formula, space group, case, theory, remark, result
amorphous Si₃N₄ surface with 4.3 NH₂ nm⁻² and 4.3 NH nm⁻², -, "RuO4 adsorbed on a full inhibitor layer of butylamine (bound by BuNH2 → C4H11N*; 1.7 per nm²), lateral cell area: 1.16 nm²", transition-state theory on HSE06-D3(BJ)//r2SCAN+rVV10, "not checked against measurements; one patch of a glass that a learned potential made; the adsorbed precursor is ionized, so this holds only at about one per cell; the slab has a lower form; with estimated vibrations", Arrhenius activation energy of molecular desorption at 250 °C 0.97 eV; log10(k_des/s⁻¹) for molecular desorption at 150 °C 3.8; log10(k_des/s⁻¹) for molecular desorption at 250 °C 6.1; log10(k_des/s⁻¹) for molecular desorption at 350 °C 7.5
bare Si(100) p(2×2) surface with tilted dimers, -, "C atom (bonded to O and S, and to Si of the surface) of intact adsorbed COS, surface concentration Γ = 0.85 nm⁻²", HSE06 ΔSCF on r2SCAN+rVV10 geometries, "its lab check passed, but had no case like this; partly dissociated, with a bond stretched by over 18%; less sure, as electrons probably drifted into a level that the hole pulls down", C 1s XPS peak position on a binding-energy scale zeroed at the adsorbate-free surface's vacuum level and calibrated with one measured line 291.61 eV
AsI⁺ + H + 2e⁻ channel in electron ionization of gaseous AsHI, -, -, r2SCAN-D4//ωB97X-D3(BJ), not checked against measurements, 0 K thermochemical limit for the reaction 11.21 eV
the gas-phase reaction AsH2(NEtMe) → AsH2 + NEtMe, -, -, PBE0-D3(BJ), -, "interatomic distance from arsenic to the nitrogen atom of the leaving ligand in the reactant 1.846 angstrom; total Wiberg-Mayer bond order to the leaving ligand 0.93; relaxed force constant of the cleaved bond, before cleavage 293 N/m; q_Bader(leaving ligand) in the reactant -0.46 e; electronic bond dissociation energy without fragment relaxation 239 kJ mol⁻¹"
amorphous SiO₂ with 4.1 OH per 100 Å² of surface, -, "bis(acetylacetonato)dicarbonylruthenium adsorbed on a full inhibitor layer of bis(dimethylamino)dimethylsilane (bound by SiMe2(NMe2)2 + H* → SiC4H12N* + C2H7N; 2.1 per nm²), lateral cell area: 1.45 nm²", rev-vdW-DF2//r2SCAN+rVV10, not checked against measurements; one patch of a glass that a learned potential made; the slab has a lower form, molecular ΔE_ads (negative for binding) -0.74 eV
α-Al₂O₃, -, "C-H pair (C_Al–Hᵢ), charge -1, spin 1/2, about C1 symmetry, nucleus: Al with 6 O at 1.84 to 2.13 Å, 3.08 Å from the atom with the most spin", HSE06, this charge is never the stable one; the isotropic part lacks core polarization, smallest-magnitude principal value of the ²⁷Al hyperfine tensor 10.1 MHz; intermediate-magnitude principal component of A(²⁷Al) 10.4 MHz; principal ²⁷Al hyperfine coupling of largest magnitude 14.5 MHz
amorphous In-Zn oxide (In:Zn = 1:2), -, "In atom (neighbours O at 2.08, 2.16, 2.18, 2.21, 2.28 and 2.31 Å; nearest metal Zn at 3.04 Å; 4.99 Å from the defect) at an O vacancy (charge +1; the missing O was bonded to 4 Zn; nearest metals Zn at 1.9 Å, Zn at 1.9 Å, Zn at 2.0 Å, Zn at 2.4 Å and Zn at 3.4 Å)", LAK on r2SCAN geometries, a learned potential made the glass; it may ionize in a larger cell; this form is never the stable one in HSE06, atomic s spin population ρs in the PAW sphere 0.002 electrons; α minus β p-electron population in the atom's PAW sphere 0.001 electrons; l = 2 spin population in the atom's PAW augmentation sphere 0.001 electrons
anatase TiO₂, I4₁/amd, "Mg incorporated on the Ti sublattice (MgTi), charge -1, spin 1/2, about C2v symmetry, nucleus: O with 3 Ti at 1.93 to 1.99 Å, 2.71 Å from the atom with the most spin, mean of 4 alike", HSE06, this charge is never the stable one, ¹⁷O A-tensor eigenvalue of smallest magnitude -2.68 MHz; principal component of A(¹⁷O) with the second-largest magnitude -2.85 MHz; largest-magnitude principal value of the ¹⁷O hyperfine tensor -21.9 MHz; core-polarisation term of the isotropic ¹⁷O HFCC 5.27 MHz
surface dissociation step CNH₂* + * → CNH* + H* on Al/Ni-terminated NiAl(110), -, -, optB88-vdW//rev-vdW-DF2, the same calculation in rev-vdW-DF2 missed its lab check, transition-state energy relative to the adsorbed reactant 1.28 eV
adsorbed SiBr₃CH₃ on Si-terminated NbSi₂(101̄2), -, -, optB88-vdW//rev-vdW-DF2, the same calculation in rev-vdW-DF2 missed its lab check on binding energies, harmonic Gibbs free energy of adsorption at 10 Pa and 200 °C 0.74 eV; harmonic Gibbs free energy of adsorption at 10 Pa and 300 °C 0.99 eV; harmonic Gibbs free energy of adsorption at 10 Pa and 400 °C 1.25 eV
the aqueous cleavage of the Si-N bond of Si(OSiH3)3-NHSiH3 (a cluster model of silicon oxynitride) by HF, -, "3 further explicit waters, etchant at 1 mol/L, associative path", PBE0-D3(BJ)/SMD//B3LYP-D4, this method missed its lab check; the change with temperature is unreliable; ωB97M-V's Si-N barriers are far below those from measured etch rates, base-10 logarithm of the per-bond Eyring rate in s⁻¹ at 80 °C and an etchant concentration of 1 mol L⁻¹ 2.1
B₆P, R3̄m, -, RPBE//rev-vdW-DF2, not checked against measurements, E_form (from α-boron and black phosphorus) -0.3 eV per atom
the first transition state in the aqueous cleavage of the Si-N bond of SiF3-NHSiH3 (a cluster model of silicon nitride) by water (helped by F⁻), -, "3 further explicit waters, etchant at 1 mol/L, associative path; at this point: Si-F forms", B3LYP-D4/C-PCM, -, silicon–nitrogen separation along the bond to the leaving group 1.662 angstrom; absolute value of the imaginary frequency 34 cm-1; length of the forming Si–F bond 3.002 angstrom; angle between the forming bond and the leaving-group bond 65 °
bare non-crystalline InGaZnO₄, -, "surface Zn atom (bonded to 2 O, and to Ru of the adsorbate; 0.9 Å below the adsorbate-free surface's top heavy atom) beside intact adsorbed Ru(EtCp)2, surface concentration Γ = 0.86 nm⁻²", r2SCAN ΔSCF on r2SCAN+rVV10 geometries, "its lab check passed, but had no case like this; one small patch, and a learned potential made the glass; a bond of the surface opens", "zinc 2p3/2 core-electron binding energy shift (ΔCEBE) from the same level in the substrate 0.44 eV; Zn 2p3/2 CLS in the initial-state approximation, relative to the substrate peak 0.81 eV; final-state contribution to the Zn 2p3/2 core-level shift relative to the substrate peak -0.37 eV"
the gas-phase dissociation SiH4⁺ (rearranged) → SiH3⁺ + H, -, -, ωB97M-V//ωB97X-D3(BJ), not checked against measurements, energy of dissociation at 0 K 1.01 eV
"amorphous SiOCN (hydrogen content 11 at.%, cell composition Si₄₀O₄₀N₁₈C₁₀H₁₄)", -, "one CH4 molecule, at one cell's bottleneck, in a ring of 8 Si, 1 C, 2 N and 5 O atoms, centred 2.04 Å from the nearest atom of the undisturbed glass, closest contact H to H 1.89 Å", transition-state theory on r2SCAN+rVV10, not checked against measurements; the glass is a bond-switching model; may hold only below about 10^5 Pa; uncertain by an order of magnitude or more; a real film may be far more permeable, base-10 logarithm of the gas permeability of that cell in mol/(m·s·Pa) at 25 °C in the dilute limit -26.1
Ta, Im3̄m, "H–vacancy complex, H adjacent to 5 Ta, relative to the vacancy-free host and H₂ gas", r2SCAN+rVV10 on rescaled r2SCAN geometries, not checked against measurements, heat of solution without zero-point correction 2.37 eV; heat of solution with the ZPE correction calculated in r2SCAN 2.38 eV
gas-phase reaction SnMe3Cl → SnMe2Cl + Me, -, -, PBE0-D3(BJ), -, "interatomic distance from tin to the carbon atom of the leaving ligand in the reactant 2.135 angstrom; total Wiberg-Mayer bond order to the leaving ligand 0.87; relaxed force constant of the cleaved bond, before cleavage 219 N/m; q_Bader(leaving ligand) in the reactant -0.35 e; electronic bond dissociation energy without fragment relaxation 327 kJ mol⁻¹"
GaN, -, "N-on-Ga antisite (NGa), charge 0, atom: N with 3 Ga at 1.84 Å, 2.7 Å from the defect", r2SCAN, -, ground-state partial charge on nitrogen from Bader analysis -1.60 e; change in N Bader charge relative to the perfect crystal 0.01 e
HCl* → Cl* + H* on Al-terminated γ-TiAl(110), -, -, r2SCAN+rVV10//rev-vdW-DF2, the same calculation in rev-vdW-DF2 missed its lab check; the slab's lower magnetic state isn't used, transition-state energy relative to the adsorbed reactant 0.07 eV; TS energy vs. gas-phase reactant -0.17 eV
the gas-phase dissociative ionization e⁻ + RuOI → RuO⁺ + I + 2 e⁻, -, -, PBE0-D3(BJ)//ωB97X-D3(BJ), "not checked against measurements; includes a large, rough spin-orbit shift; a ground state's spin is unsure", 0 K thermochemical limit for the reaction 11.36 eV
gas-phase reaction InEt3 + NH3 → InEt2(NH2) + C2H6, -, -, ωB97M-V//PBE0-D3(BJ), not checked against measurements, "heat of reaction at 298 K (ΔH, negative if exothermic) -54.7 kJ mol⁻¹; ΔGr at 298 K and 1 bar -53 kJ mol⁻¹; ΔGr at 500 K and 1 bar -54 kJ mol⁻¹; ΔGr at 700 K and 1 bar -55 kJ mol⁻¹"
otherwise clean Si(001)-(2×1) surface, -, "reaction I* + H* → HI(g) (recombinative desorption) at the two atoms of one dimer (Ge-I and Ge-H), 2.36 nm² slab cell", transition-state theory on HSE06-D3(BJ)//r2SCAN+rVV10, r2SCAN+rVV10 missed its lab check on barriers; the products lie above the transition state, "log k (base 10, s⁻¹), 400 °C 0.7; log k (base 10, s⁻¹), 600 °C 3.7; log k (base 10, s⁻¹), 800 °C 5.6; log k (base 10, s⁻¹), 1000 °C 6.8"
SiBr₃N(CH₃)₂* dissociation to N(CH₃)₂* + SiBr₃* on Si-terminated WSi₂(112) (tetragonal phase), -, -, harmonic transition-state theory on RPBE//rev-vdW-DF2, "the saddle is mainly another motion than the bond's breaking; further bonds break past the saddle; the reactant is unbound in this method, so this means little", log10 of the forward rate coefficient in s⁻¹ at 200 °C 4.6; log10 of the forward rate coefficient in s⁻¹ at 300 °C 6.1; log10 of the forward rate coefficient in s⁻¹ at 400 °C 7.2
F_O in amorphous In-Ga-Zn-O (In:Ga:Zn = 2:2:1), -, "charge -1, as a fluoride ion, with two electrons trapped near it, with F bonded to Ga at 1.93 Å, Zn at 2.17 Å, In at 2.60 Å", r2SCAN, a learned potential made the glass; in a larger cell the conduction band may take its electrons, "ω_max of the defect (harmonic, host fixed) 410 cm-1; atoms-in-molecules (AIM) charge on that fluorine atom -0.80 e"
"the gas-phase ion-pair formation e⁻ + Fe(C4H6)(CO)3 → Fe(CO)3⁻ + 1,3-C4H6⁺ + e⁻", -, ligand: butadiene, ωB97M-V//ωB97X-D3(BJ), not checked against measurements; the double hybrid and the other functionals disagree; a ground state's spin is unsure, 0 K thermochemical limit for the reaction 9.73 eV
HCOOH on Cl/Mo(110) at an Cl precoverage of 8.0 atoms/nm², -, simulation cell of 1.12 nm² in the surface plane, RPBE//rev-vdW-DF2, the same calculation in rev-vdW-DF2 missed its lab check on clean surfaces, adsorption energy (negative values indicate binding) 1.00 eV; change in adsorption energy relative to the clean surface (positive = weaker binding) 1.67 eV
BAs, F-43m, "in tension along [111], other stresses relaxed", r2SCAN, this method missed its lab check, ideal strength in tension (first peak of the true stress vs. strain curve) 28.2 GPa; ideal strength normalized by Young's modulus 0.083
"clean NiSi(010) (Pnma setting, b the shortest axis)", -, "C atom (in C8H13Pt; bonded to 3 H and Pt; C-Pt 2.06 Å) of reacted Pt(MeCp)Me3 (split into C8H13Pt (on Si) and CH3 (on Si)), surface concentration Γ = 0.89 nm⁻²", RPBE ΔSCF on r2SCAN+rVV10 geometries, "its lab check passed, but had no case like this; the thin slab distorts; the surface is metastable, as it has a lower form; other products may be lower", "C 1s binding energy (referenced to the Fermi level, calibrated to one measured line) 284.13 eV"
clean Ru(0001) surface, -, "bis(cyclopentadienyl)ruthenium adsorbed on a full inhibitor layer of pyridine (bound by pyridine → pyridine*; 2.5 per nm²), less one molecule per cell,, lateral cell area: 1.57 nm²", transition-state theory on r2SCAN+rVV10, not checked against measurements; with estimated vibrations, Arrhenius activation energy of molecular desorption at 250 °C 0.90 eV; log10 of the pre-exponential factor for molecular desorption in s⁻¹ at 250 °C 17.3; log10(k_des/s⁻¹) for molecular desorption at 150 °C 6.5; log10(k_des/s⁻¹) for molecular desorption at 250 °C 8.6; log10(k_des/s⁻¹) for molecular desorption at 350 °C 10.0
amorphous In-Ga oxide (In:Ga = 2:1), -, "O atom (bonded to 3 Ga; 3.65 Å from the defect) at an O vacancy (charge +2; the missing O was bonded to 3 In and 1 Ga; nearest metals In at 2.1 Å, Ga at 2.1 Å, In at 2.4 Å, In at 2.7 Å and Ga at 3.1 Å)", r2SCAN, such values missed their lab check; a learned potential made the glass, C_Q(¹⁷O) 5.84 MHz; asymmetry parameter η of the electric field gradient tensor 0.75
CH₂CNC on the mixed cobalt/silicon-terminated CoSi (100) surface, -, -, rev-vdW-DF2, -, nearest surface Co distance from adsorbate C 1.79 angstrom; nearest surface Si distance from adsorbate C 1.92 angstrom; maximum C–N bond distance in the adsorbate 1.41 angstrom; d_C–C of the adsorbed species 1.40 angstrom; C–H bond length in the adsorbate 1.09 angstrom